compound; system; theory; remark; result
a free-standing (111) film of 2 cation layers cut from non-polar orthorhombic (Pbcn) Hf0.5Zr0.5O2; indexed on a 4.9 × 5.7 × 5.2 Å cell, Hf and Zr in alternate planes, bare; HSE06 on r2SCAN+rVV10 geometries; "not checked against measurements; the film left that phase as it relaxed, and what it became depends on the search"; "surface excess energy per unit area relative to the parent crystal, averaged over both sides 1.207 J m⁻²; excess energy over the monoclinic bulk crystal (space group P21/c) 995.0 meV per cation; vacuum-level difference ΔE_vac between the two sides (absolute value) 0.01 eV"
a free-standing (001) film of 4 cation layers cut from non-polar orthorhombic (Pbcn) ZrO2; indexed on a 5.0 × 5.6 × 5.2 Å cell, bare; PBEsol on r2SCAN+rVV10 geometries; "not checked against measurements; the Pbcn crystal isn't quite a minimum; the film left that phase as it relaxed, and what it became depends on the search"; "surface excess energy per unit area relative to the parent crystal, averaged over both sides 1.320 J m⁻²; excess energy over the monoclinic bulk crystal (space group P21/c) 740.9 meV per cation; vacuum-level difference ΔE_vac between the two sides (absolute value) 0.00 eV"
freestanding HfO2 membrane with (001) faces and 6 cation layers, derived from the polar oIII polymorph (Pca2_1); polar axis c, with 2 × (OH⁻ added on the positive face and H⁺ added on the negative face) per 26 Å² cell, faces named by its polarization as cut; HSE06 on r2SCAN+rVV10 geometries; "not checked against measurements; the film left that phase as it relaxed, and what it became depends on the search"; "surface excess energy per unit area relative to the parent crystal and gaseous H2O at 0 K, averaged over both sides 0.245 J m⁻²; total energy referenced to the bulk monoclinic (P21/c) crystal and isolated H2O molecules at T = 0 K 139.3 meV per cation"
a free-standing (100) film of 2 cation layers cut from α-PbO2-type (Pbcn) TiO2; indexed on a 4.5 × 5.5 × 4.9 Å cell, bare; LDA on r2SCAN+rVV10 geometries; "not checked against measurements; the film left that phase as it relaxed, and what it became depends on the search"; "surface excess energy per unit area relative to the parent crystal, averaged over both sides 1.415 J m⁻²; vacuum-level difference ΔE_vac between the two sides (absolute value) 0.00 eV"
unsupported (0001) nanosheet of 3 cation layers taken from the wurtzite polymorph of ZnO (P6_3mc); bare, faces named by its polarization as cut; LDA on r2SCAN+rVV10 geometries; "not checked against measurements; the film left that phase as it relaxed, and what it became depends on the search"; "surface excess energy per unit area relative to the parent crystal, averaged over both sides 0.947 J m⁻²; total energy with respect to the bulk wurtzite structure (space group P63mc) 356.3 meV per cation; vacuum level of the positively polarized surface relative to the negatively polarized surface -0.01 eV"
a free-standing (0001) film of 3 cation layers cut from wurtzite (P63mc) GaN; bare, faces named by its polarization as cut; PBEsol on r2SCAN+rVV10 geometries; "not checked against measurements; the film left that phase as it relaxed, and what it became depends on the search"; "surface excess energy per unit area relative to the parent crystal, averaged over both sides 1.785 J m⁻²; total energy with respect to the bulk wurtzite structure (space group P63mc) 652.4 meV per cation; vacuum level of the positively polarized surface relative to the negatively polarized surface 0.00 eV"